| formula | system | method | remark | mean energy of the lowest majority-spin Ce f level in the conduction band (above the valence band edge) [eV] | bottom of the lowest majority-spin Ce f level in the conduction band (above the valence band edge) [eV] | top of the lowest majority-spin Ce f level in the conduction band (above the valence band edge) [eV] | filling of the lowest majority-spin Ce f level in the conduction band [%] | share on Ce of the lowest majority-spin Ce f level in the conduction band [%] |
|---|---|---|---|---|---|---|---|---|
| ZnO:Ce (P6_3mc, N_Ce = 8.8×10²⁰ cm⁻³, substitutional on 2.08% of the Zn sublattice) | neutral dopants in periodic images, cell of undoped host at r2SCAN, Cs, no SOC | r2SCAN | not checked against measurements; another form is close in energy, and other methods may prefer it; the relaxation didn't fully converge | 2.22 | 2.21 | 2.23 | 92 | 96 |